First-principles data

When Al substituting for Si in Si3GeO8 in R-3 (1 in 6) is calculated with AM05 (remark: doubtful: it includes the strain energy of another functional's geometry), the substitution energy is 0.5 eV.
We ran DFT (r2SCAN) on a (100) slab of VWN2 in #44 (film thickness 7.1 Å) (remark: doubtful: it includes the strain energy of another functional's geometry) and found that its surface energy is 2.8 J/m².
When a (11-20) slab of ordered Sn0.5Ge0.5S0.5Se0.5 in #160 (film thickness 6.0 Å) is calculated with DFT (LDA), the ionization energy is 5.2 eV.
When PtCrSb2 in P-3m1 is calculated with DFT (PBEsol) (remark: without LO-TO splitting), the highest zone-center phonon is 243 cm⁻¹.
We ran DFT (PBEsol) on a (110) slab of Heusler LuCu2In in #225 (film thickness 6.8 Å) and found that its density of states within about 0.2 eV of the Fermi level is 0.585 states/eV per atom.
We ran PBE+D3(BJ) on ordered Al0.375Ga0.625Te0.25Se0.375S0.375 in #156 and found that its electron effective mass is 0.53 electron masses.
We ran optB88-vdW on the (10-10) surface of MgYAg in P-62m (19.6 Å film) and found that its density of states within about 0.2 eV of the Fermi level is 0.979 states/eV per atom.
When Zr8C3N5 in #8 is calculated with DFT (PBEsol), the formation energy is -1.6 eV per atom.
When ordered W0.5Mo0.5N in #156 is calculated with DFT (PBEsol), the density of states within about 0.2 eV of the Fermi level is 0.644 states/eV per atom, the shear modulus (Hill average) is 77.50 GPa, the Young's modulus (Hill average) is 214.2 GPa, the elastic constant C11 is 374.3 GPa, the elastic constant C12 is 208.3 GPa and the elastic constant C13 is 250.8 GPa.
When MgSiN2 in P3m1 is calculated with WC, the volume is 11 Å³ per atom.
We ran DFT (PBE) on cadmium(II) telluride (CdTe) and found that its calculated widest gap near the Fermi level is 0.559 eV and its calculated gap between filled and empty levels is 0.559 eV. Experimentally, CdTe (F-43m) has a band gap of 1.5 eV (sphalerite, at Γ).
We ran DFT (r2SCAN) on the point defect Cl(O) (site 2 of 2) in NaCaBO3 in #15 (dopant: Cl, 16.7%) and found that its lattice constant a is 5.305 Å, its lattice constant b is 10.04 Å, its lattice constant c is 6.849 Å, its mean distance from the doped site to its nearest neighbour is 1.961 Å and its change in volume per atom is 24.60 %.